Computed values

Compound; Symmetry; System; Functional; Remark; Result
Cs2(NO2)(NO3); Ima2; -; DFT (r2SCAN); -; incompressibility 19 GPa
Bi4MgTe7; P-3m1, no. 164; -; hybrid DFT (HSE06); -; calculated band gap 0.84 eV
β-Ga2O3; C2/m; -; G0W0@r2SCAN (with r2SCAN's spin-orbit coupling added); -; "calculated G0W0+SOC direct band gap 5.02 eV; calculated minimum direct gap minus fundamental gap from G0W0 with spin-orbit coupling 0.09 eV"
RbNa2NbO4; P21/m, no. 11; -; DFT (r2SCAN); -; "hole self-trapping energy 0.83 eV; depth of the hole polaron level 2.24 eV; depth of the self-trapped hole level on O 2.24 eV"
MnCo3; Pmmn, no. 59; -; DFT (r2SCAN); -; "density 8.27 g/cm³; energy above the convex hull of competing phases 181 meV atom⁻¹; cohesion energy 4.28 eV/atom; electronic DOS g(EF) 0.86 per eV per atom"
Zn3TeS2; Imm2, no. 44; -; hybrid DFT (HSE06); -; magnetic moment per atom 0.00 μ_B/atom
Cu3AsSeS3; Cm, no. 8; -; DFT (r2SCAN); -; magnetic moment per atom 0.00 μ_B/atom
YTa3N6; P21/m; (101) surface; DFT (r2SCAN); -; ionisation energy 5.41 eV
LaFe2Si2; I4/mmm, no. 139; -; DFT (PBEsol); -; "elastic shear modulus 77 GPa; modulus of elasticity 192 GPa"
ordered ZnTe0.25S0.75; P-43m, no. 215; -; G0W0@r2SCAN; -; calculated electronic energy gap Eg in the G0W0 approximation 2.64 eV
Ru5Rh4; I4/mmm, no. 139; -; DFT (PBEsol); -; "density 12.61 g/cm³; energy above the convex hull of competing phases 40 meV atom⁻¹; electronic DOS g(EF) 0.88 per eV per atom"
Pb27CuSn8Te36; Pm, no. 6; -; r2SCAN+rVV10; -; incompressibility 39 GPa
Pb16Zr15WO48; P1, no. 1; -; DFT (r2SCAN); -; "density 8.10 g/cm³; energy above the convex hull of competing phases 59 meV atom⁻¹; cohesion energy 6.07 eV/atom; electronic DOS g(EF) 0.00 per eV per atom"
GeSiTe3; P-31m, no. 162; -; r2SCAN+D4; -; "density 5.49 g/cm³; energy above the convex hull of competing phases 15 meV atom⁻¹; electronic DOS g(EF) 0.47 per eV per atom"
BaPt4GaGe; Cmmm, no. 65; -; r2SCAN+rVV10; -; "density 13.84 g/cm³; energy above the convex hull of competing phases 87 meV atom⁻¹; cohesion energy 5.51 eV/atom; electronic DOS g(EF) 0.30 per eV per atom"
Sr4PdCu3; Pmm2; (001) surface; the study of adsorption in HSE06+D4 (starting from r2SCAN's structures); on one of two sides that nearly tie; "hydrogen adsorption energy E_ads at the HSE06-D4 level -0.22 eV; E_ads of CO (HSE06+D4) -0.77 eV; hydrogen adsorption energy minus CO adsorption energy from HSE06 with the D4 dispersion correction 0.55 eV"
beta-gallium(III) selenide; Cc, no. 9; O_i; DFT (r2SCAN); -; "binding energy of a single interstitial O atom 0.63 eV; ΔV_rel(O_i) 11.7 Å^3; net cell magnetic moment change ΔM for one added O atom 0.00 μB"
CsYZnS3; Cmcm, no. 63; -; r2SCAN+rVV10; -; magnetic moment per atom 0.00 μ_B/atom
ThTaGe2; Pnma, no. 62; (112)-oriented surface; r2SCAN+rVV10; -; γ_surf 1.47 J m-2
La4Ti3O12; R-3, no. 148; Se_i; the study of a defect (r2SCAN, against HSE06's band edges); -; "formation energy of the defect with the Fermi level at mid-gap, under growth conditions that favour it 3.86 eV; ΔEf of the interstitial (EF at mid-gap, μ of the pure element) 3.86 eV"
scandium disilicate (Sc2Si2O7); P-1, no. 2; (001)-oriented surface; DFT (r2SCAN); with the H2O split; "ΔE_ads(H2O) at a metal/metalloid cation site -1.18 eV; E_ads(H2O) − E_ads(NH3) on a metal or metalloid ion 0.05 eV"
Sb4Te2Se; R-3m; -; DFT (r2SCAN); -; "density 6.02 g/cm³; energy above the convex hull of competing phases 2 meV atom⁻¹; cohesion energy 2.60 eV/atom; electronic DOS g(EF) 0.04 per eV per atom"
Sc6Se2S3; C2/m, no. 12; -; DFT (r2SCAN); -; atomic volume 19.8 Å3/atom
BaCa7Ta12O38; R3; -; DFT (r2SCAN); -; "density 6.52 g/cm³; energy above the convex hull of competing phases 114 meV atom⁻¹; cohesion energy 6.98 eV/atom"
Al2SeO6; Pnnm, no. 58; -; hybrid DFT (HSE06); -; atomic volume 9.4 Å3/atom
Sr3Ir2O9; R-3c, no. 167; -; hybrid DFT (HSE06); -; heat of formation -1.62 eV/atom
Co8Pt; I4/mmm, no. 139; -; DFT (r2SCAN); -; "largest local moment 2.01 μB; magnetization 1.75 T; magnitude of the spin polarisation P at the Fermi energy 62 %; energy advantage of parallel spin alignment over the best alternative arrangement 213 meV per magnetic atom"
Y3Ga3Al; Cmcm, no. 63; -; DFT (r2SCAN); -; "density 5.33 g/cm³; cohesion energy 4.20 eV/atom; electronic DOS g(EF) 0.467 per eV per atom"
Cu11Ga3; Amm2, no. 38; (001)-oriented surface; DFT (r2SCAN); -; γ_surf 1.31 J m-2
Hf12ZrN7; R-3, no. 148; -; DFT (r2SCAN); -; incompressibility 186 GPa
SrGe2O5; Cmce, no. 64; -; DFT (r2SCAN); -; incompressibility 123 GPa
MgPt2Al; Fm-3m, no. 225; (211)-oriented surface; DFT (r2SCAN); -; vacuum work function 4.13 eV